Calculations on interstitial F in IrF3 in R-3c with DD-RSH-CAM yield an ε(+/0) − E$_{v}$ of 0.21 eV, a donor ionization energy (+/0) of 4.73 eV, an acceptor ionization energy (0/−) of 2.25 eV and an E$_{c}$ − ε(0/−) of 2.69 eV.
Calculations on a hydrogen interstitial defect (H$_{i}$) in α-SnSe in Pnma, No. 62 with r2SCAN+rVV10 with HSE06 band edges yield an ε(+/−) − E$_{v}$ of 0.92 eV and an E$_{c}$ − ε(+/−) of 0.12 eV.
With DD-RSH-CAM, we obtain for a phosphorus vacancy (V$_{P}$) in CuP$_{10}$ in P-1, No. 2 (Wyckoff 2i, at 0.17 0.13 0.01 in direct coordinates) an ε(+/0) − E$_{v}$ of 0.01 eV, a donor ionization energy (+/0) of 1.72 eV, an acceptor ionization energy (0/−) of 0.75 eV and an E$_{c}$ − ε(0/−) of 0.97 eV.
Calculations on Se vacancy in Ba4In2Te2Se5 in P4/mbm (site 2a at 0 0 0) with DD-RSH-CAM (remark: further charges may be stable) yield an ε(2+/0) − E$_{v}$ of 2.26 eV and an E$_{c}$ − ε(2+/0) of 0.82 eV.